Task: estimate the r2SCAN result for Rh6PtSn (space group C2/m) (remark: metallic, and in good metals electrons carry most of the heat).
Answer: bulk over shear modulus 2.31, longitudinal sound speed 5.35 km/s, transverse sound speed 2.81 km/s, mean sound speed 3.14 km/s, Debye temperature 382 K and minimum lattice thermal conductivity 1.0 W/(m K)

Q: What does r2SCAN give for CCo₂Ge₂Y₂ (space group C2/m, No. 12) (remark: metallic, and in good metals electrons carry most of the heat)?
A: The bulk over shear modulus is 1.67, the longitudinal sound speed is 5.61 km/s, the transverse sound speed is 3.24 km/s, the mean sound speed is 3.59 km/s, the Debye temperature is 424 K and the minimum lattice thermal conductivity is 1.1 W/(m K).

Q: What does r2SCAN+rVV10 give for TlTaSe3 (space group Pnma)?
A: The bulk over shear modulus is 2.08, the longitudinal sound speed is 2.70 km/s, the transverse sound speed is 1.46 km/s, the mean sound speed is 1.63 km/s, the Debye temperature is 164 K and the minimum lattice thermal conductivity is 0.36 W/(m K).

Q: What does r2SCAN give for strontium gallate (space group P2₁, No. 4)?
A: The bulk over shear modulus is 1.88, the longitudinal sound speed is 5.11 km/s, the transverse sound speed is 2.85 km/s, the mean sound speed is 3.18 km/s, the Debye temperature is 388 K and the minimum lattice thermal conductivity is 1.0 W/(m K).

Q: What does r2SCAN give for FeNb₄Ta₅ (space group P4/mmm, No. 123) (remark: metallic, and in good metals electrons carry most of the heat)?
A: The bulk over shear modulus is 3.74, the longitudinal sound speed is 4.46 km/s, the transverse sound speed is 1.98 km/s, the mean sound speed is 2.23 km/s, the Debye temperature is 257 K and the minimum lattice thermal conductivity is 0.70 W/(m K).

Task: estimate the r2SCAN+rVV10 result for C₁₂H₁₂Br₂CdN₂O₂ (space group P1̄, No. 2).
Answer: bulk over shear modulus 1.90, longitudinal sound speed 3.76 km/s, transverse sound speed 2.09 km/s, mean sound speed 2.33 km/s, Debye temperature 320 K and minimum lattice thermal conductivity 0.94 W/(m K)

Q: What does r2SCAN give for CoCuSb₂ (space group P3̄m1, No. 164) (remark: metallic, and in good metals electrons carry most of the heat)?
A: The bulk over shear modulus is 2.38, the longitudinal sound speed is 4.39 km/s, the transverse sound speed is 2.28 km/s, the mean sound speed is 2.55 km/s, the Debye temperature is 290 K and the minimum lattice thermal conductivity is 0.73 W/(m K).

Task: estimate the r2SCAN result for AlCNb₃ (space group Cmcm, No. 63) (remark: metallic, and in good metals electrons carry most of the heat).
Answer: bulk over shear modulus 1.90, longitudinal sound speed 6.94 km/s, transverse sound speed 3.86 km/s, mean sound speed 4.29 km/s, Debye temperature 518 K and minimum lattice thermal conductivity 1.3 W/(m K)

Q: What does r2SCAN give for Al₂HoNi (space group Cmcm, No. 63) (remark: metallic, and in good metals electrons carry most of the heat)?
A: The bulk over shear modulus is 1.55, the longitudinal sound speed is 5.31 km/s, the transverse sound speed is 3.13 km/s, the mean sound speed is 3.47 km/s, the Debye temperature is 399 K and the minimum lattice thermal conductivity is 0.96 W/(m K).

Q: What does r2SCAN+rVV10 give for C₈H₁₀Cl₂MnN₄O₂ (space group C2/c, No. 15)?
A: The bulk over shear modulus is 3.19, the longitudinal sound speed is 3.63 km/s, the transverse sound speed is 1.71 km/s, the mean sound speed is 1.92 km/s, the Debye temperature is 260 K and the minimum lattice thermal conductivity is 0.81 W/(m K).

Q: What does r2SCAN+rVV10 give for vacancy-ordered double perovskite Rb2TiCl6 (space group Fm-3m)?
A: The bulk over shear modulus is 1.87, the longitudinal sound speed is 3.28 km/s, the transverse sound speed is 1.84 km/s, the mean sound speed is 2.04 km/s, the Debye temperature is 204 K and the minimum lattice thermal conductivity is 0.44 W/(m K).

Task: estimate the r2SCAN+rVV10 result for Ba2SrIn2Bi4 (space group C2/m) (remark: metallic, and in good metals electrons carry most of the heat).
Answer: bulk over shear modulus 1.98, longitudinal sound speed 2.61 km/s, transverse sound speed 1.43 km/s, mean sound speed 1.60 km/s, Debye temperature 144 K and minimum lattice thermal conductivity 0.28 W/(m K)